{"compound": "amorphous Ga-Zn-O with Ga:Zn = 1:1", "system": "O atom (bonded to 2 Ga and 1 Zn; 3.19 Å from the defect) at interstitial H (charge -1; as a hydroxyl; nearest metals Zn at 2.4 Å, Zn at 2.4 Å, Zn at 2.5 Å, Zn at 2.6 Å and Ga at 2.7 Å)", "method": "DFT (r2SCAN)", "remark": "such values missed their lab check; a learned potential made the glass; metals trap two of the electrons; includes a lasting rearrangement of the glass", "oxygen-17 quadrupolar coupling C_Q [MHz]": 6.32, "quadrupolar asymmetry parameter ηQ": 0.23}
{"compound": "Ta at the Rh(111)/TiN(111) coincidence interface with N-terminated TiN", "system": "most energetically favourable site, 1 impurity atom per 1.00 nm², cell matching 16:13, misorientation 13.9°, strain on TiN -0.4%/-0.4%", "method": "DFT (r2SCAN)", "remark": "an idealized interface, with no sites tried inside the TiN", "shortest Ta–N interatomic distance involving the solute [Å]": 2.09, "shortest Ta–Rh interatomic distance involving the solute [Å]": 2.62, "net atomic charge of the Ta solute (Bader) [e]": 1.94, "Hirshfeld magnetic moment on the Ta solute atom [μB]": 0.00, "volume of the Voronoi polyhedron around the Ta solute [Å3]": 12.3}
{"compound": "wurtzite GaN", "space_group": "P63mc", "system": "B on Ga's site next to Mn on Ga's site, charge 0, C1 symmetry, local vibrational mode: the 8th highest of 9, in a phonon gap", "method": "DFT (r2SCAN)", "remark": "its lab check passed, but had no case like this", "Δω_harm (¹¹B→¹⁰B at defect B) [cm-1]": 3.0, "ν_harm(¹⁵N) − ν_harm(¹⁴N) for substitution of one N at a distance of 1.62 Å from the defect B [cm-1]": -4.3}
{"compound": "wurtzite aluminium nitride", "system": "Li at the Al position neighboring a vacancy on the N sublattice, charge -2, spin 1/2, about Cs symmetry, nucleus: Al with 3 N at 1.90 to 1.92 Å, with the most spin", "method": "r²SCAN on HSE06 geometries", "remark": "the isotropic part lacks core polarization", "isotropic ²⁷Al HFCC [MHz]": 485, "²⁷Al anisotropic hyperfine constant b (A∥ = a + 2b) [MHz]": 25.4}
{"compound": "Sc+W co-substituted ZrO2 with the tetragonal P42/nmc structure (cation-site fractions: 12.5% Sc, 6.25% W)", "system": "no applied stress, one SQS realization with cell contents Zr26Sc4W2O64", "method": "DFT (PBEsol)", "remark": "the same calculation in r2SCAN+rVV10 missed its lab check; the tetragonal cell is distorted, and is tetragonal only on average", "mean static k value at fixed strain": 44.7, "smallest principal component of the clamped static dielectric tensor": 24.5, "middle principal static relative permittivity at fixed strain": 49.1, "largest principal static dielectric constant at fixed strain": 60.5}
{"compound": "a Ga dangling bond (backed by three N) near the interface of Al2SiO5 on GaN(0001)", "system": "0.9 Å into the GaN from interface 1, the Ga face, (0001), of GaN against Al2SiO5, total charge 0, reaction: Ga-H → bare Ga + H on a nearby anion", "method": "HISS + transition-state theory with a kT/h prefactor", "remark": "one path at one site in one model; not checked against measurements", "log10(k_forward [s⁻¹]), ZPE included, at 125 °C": -15.8, "log10(k_forward [s⁻¹]), ZPE included, at 400 °C": -3.9}
{"compound": "amorphous Si40O70 (SiOₓ, x = 1.75)", "system": "reaction Si-O + HBr → Si-Br + H-O of one molecule with one Si-O bond, single typical site: bond length 1.62 Å, Si under attack with 4 O neighbors, departing O with 2 Si neighbors and a bond angle of 127°", "method": "r²SCAN+rVV10", "remark": "this method missed its lab check on reaction energies; the glass is a bond-switching model; the attacked bond doesn't fully break", "overall reaction energy from the free gas molecule and guest-free glass to the product (negative if downhill) [eV]": 1.35}
{"compound": "amorphous Ga-Zn oxide (Ga:Zn = 1:5)", "system": "nearest metal to an H on metal at an O vacancy holding one H (charge -1; with two electrons trapped on metals)", "method": "HSE06 ΔSCF on r²SCAN geometries", "remark": "not checked against measurements; a learned potential made the glass; without the cell's charged background, about 0.2 eV higher per unit of positive charge; some sites may ionize in a larger cell; most sites are probably less stable than at charge +1", "avg. ΔBE(Ga 2p) (4 Ga sites, vs. mean Ga BE of the defect-free film) [eV]": -0.07, "minimum Ga 2p core-level binding-energy shift over 4 Ga sites (relative to the Ga mean in the defect-free film) [eV]": -0.37, "XPS binding-energy shift of Ga 2p from the gallium average in the defect-free film (highest value among 4 sites where the probed atom is Ga) [eV]": 0.49}
{"compound": "decomposition of surface-bound Ru(CH2CHCH2)2 to surface-bound Ru(CH2CHCH2)(CH2CHCH) and hydrogen adatom on Ru(0001)", "method": "r²SCAN+rVV10//rev-vdW-DF2", "remark": "the same calculation in rev-vdW-DF2 missed its lab check", "activation energy from the adsorbed reactant [eV]": 0.23}
{"compound": "a-Al2O3/a-InGa3Zn2O8 stack", "system": "Al atom (bonded to 4 O at 1.73 to 1.80 Å; 3.3 Å from the defect's centre; 2.2 Å into the amorphous Al2O3 from the interface) at an O vacancy (charge 0; 1.2 Å into the amorphous Al2O3 from the interface) in a stack", "method": "HSE06 ΔSCF", "remark": "atoms' shifts narrowly missed their lab check; one small model of the interface; includes a wider rearrangement of the stack; atoms move off their sites; the frozen core made Al's shifts 12% off in test molecules", "Al 2p CLS vs. the same atom with the defect absent [eV]": 0.46}
{"compound": "dried amorphous SiO2 substrate with exposed, strained silicon sites and 1.4 × 10¹⁴ free OH groups per cm²", "system": "C atom (bonded to 3 H and C; one of 4 alike) of intact adsorbed Zr(NEtMe)4, surface concentration Γ = 0.69 nm⁻²", "method": "PBEsol ΔSCF on r²SCAN+rVV10 geometries", "remark": "not checked against measurements; one small patch, and a learned potential made the glass; the surface is metastable, as it has a lower form; at best metastable, as a reacted form is lower", "C 1s binding energy shift vs. C bonded to 3 H and C in gas-phase TEMAZ [eV]": 0.03}
{"compound": "hexagonal hafnium diboride", "space_group": "P6/mmm", "system": "Ca at the Hf position", "method": "optB86b-vdW on r²SCAN geometries", "remark": "not checked against measurements; may not be converged with the cell's size", "dissolution energy of Ca with elemental bulk Ca and Hf as reference states [eV]": 2.29}
{"compound": "alpha-aluminium oxide", "space_group": "R-3c", "system": "Ca at the Al position neighboring interstitial H, q = +2, S = 1, approximate C1 symmetry", "method": "r²SCAN on HSE06 geometries", "net spin magnetization summed over all Al sites [electrons]": -0.03, "net spin magnetization summed over all Ca sites [electrons]": 0.03, "net spin magnetization summed over all H sites [electrons]": 0.00, "net spin magnetization summed over all O sites [electrons]": 2.00}
{"compound": "4H-carborundum", "system": "S at the C position neighboring vanadium at the Si position, 4H structure, defect charge +2, electron spin 1/2, C and Si lattice sites both quasicubic, nearly Cs-symmetric", "method": "hybrid DFT (HSE06)", "net spin magnetization summed over all C sites [electrons]": -0.03, "net spin magnetization summed over all S sites [electrons]": 0.00, "net spin magnetization summed over all Si sites [electrons]": 0.04, "net spin magnetization summed over all V sites [electrons]": 0.98}
{"compound": "bulk MnCl2 crystal", "space_group": "R-3m", "system": "etch reaction MnCl2(s) + iPrOH(g) → MnCl(OiPr)(g) + HCl(g)", "method": "HSE06-D3(BJ)//r²SCAN+rVV10", "remark": "only r2SCAN+rVV10 has a lab check's verdict", "net reaction energy per atom removed [eV]": 3.28}
{"compound": "clean Cu(111) surface", "system": "band of the bend of CH bonded to two C and Cu (mixed with the bend of CH bonded to two C; the 2nd highest in wavenumber of 8 such; one mode per cell) at the reacting site after the step RuCp2 → Ru(C5H5)* + C5H5*, cell area 0.9 nm²", "method": "r²SCAN+rVV10", "remark": "the product may have lower forms", "participation of the named motion in the band [%]": 77}
{"compound": "isolated Mn atom adsorbed at the B-type ledge of Rh(111) (triangular microfacet geometry)", "method": "DFT (PBEsol)", "E_step − E_terrace (adatom at the lower step edge) [eV]": -0.779}
{"compound": "substitutional Ir replacing one Si atom in the outermost plane of the Si-terminated MnP-type RhSi(011) surface", "system": "c > a > b cell setting", "method": "rev-vdW-DF2", "height of Ir relative to the top atomic plane of the clean surface [Å]": 0.37, "shift of Ir from its lattice site [Å]": 0.50, "distance between Ir and the closest Si atom [Å]": 2.39, "distance between Ir and the closest Rh atom [Å]": 2.52, "Bader charge on Ir [e]": -0.43, "maximum host-atom displacement [Å]": 0.17}
{"compound": "the reaction TiCpCl3* → TiCpCl2* + Cl* on Al-terminated Al3Ti(110) precovered with 7.1 CH3 per nm²", "system": "1.4 nm² cell", "method": "optB88-vdW//rev-vdW-DF2", "remark": "the same calculation in rev-vdW-DF2 missed its lab check on clean surfaces' barriers; the layer has a lower arrangement that the search missed; the saddle has no imaginary mode on a rigid slab; the program warned about an electronic state; the search may have missed a lower arrangement of the layer; the layer is metastable; it binds differently on the clean surface", "ΔEa,app (covered − clean), with gas-phase reference states [eV]": 1.15}
{"compound": "F on O's site in amorphous In-Ga oxide (In:Ga = 1:1)", "system": "at an O site originally bonded to Ga at 1.83 Å, In at 2.09 Å, In at 2.10 Å", "method": "hybrid DFT (HSE06)", "remark": "a learned potential made the glass; not checked against measurements; one site in one model; one of its charges may have a lower form; the ion has left its site, so it's more like an interstitial near a neutral vacancy; includes a lasting rearrangement of the glass", "trap depth Ec − Et (1+/1-) [eV]": -0.85}
{"compound": "cubic aluminium", "space_group": "Fm-3m", "system": "B in an interstitial site at the coherent twin boundary with (111) twin plane", "method": "r²SCAN (VASP)", "QTAIM charge of B at the energetically most favorable site in the fault [e]": -3.6, "d_min(B–Al) at the minimum-energy site in the fault [Å]": 2.107, "Q_Bader(B), far from the fault [e]": -3.6, "shortest B–Al bond length far from the fault [Å]": 2.121, "relaxation volume Ω_rel in the bulk-like region distant from the fault [Å3]": 10.4}
{"compound": "bare (110) surface of In0.5Ga0.5As", "system": "etch step *GaCl + HCl(g) → *GaCl-Cl + H (on 1 As), where Cl is shared with In (HCl splitting its H-Cl bond; once the site has reacted with 1 HCl), 1.46 nm² surface cell", "method": "RPBE//r²SCAN+rVV10", "remark": "not checked against measurements; a barrierless path may exist; the alloy is an ordered stand-in; the molecule first splits at other atoms", "ΔE‡ from an intermediate [eV]": 0.55, "ETS (relative to separated reactants) [eV]": 0.22, "ΔE‡_rev (from an intermediate) [eV]": 0.44}
{"compound": "otherwise H-passivated (110) surface of Si", "system": "loss peak (mostly the Ge-H stretch of GeH bonded to Ge and two Si) in the infrared difference spectrum (after less before, reacting groups only, field normal to the surface, 20 cm-1 line width) of the step Br* + H* → HBr(g) (at two bonded surface atoms (Ge-Br and Ge-H)), cell area 1.3 nm²", "method": "r²SCAN+rVV10", "remark": "the product may have lower forms", "vibrational frequency in the harmonic approximation [cm-1]": 2075}
{"compound": "Sc at the coincidence-site interface formed by joining Mo(110) to Ru(0001)", "system": "area per solute 1.05 nm², surface cell ratio 15:16, relative rotation 24.7°, residual Ru strain 3% / 0.9%", "method": "DFT (PBEsol)", "remark": "the same calculation in r2SCAN missed its lab check; an idealized interface, with no sites tried inside the Ru", "solute-induced change in the work of separation per solute atom in the Rice-Wang model, solute on the Ru side after fracture (negative = embrittling) [eV]": -0.98}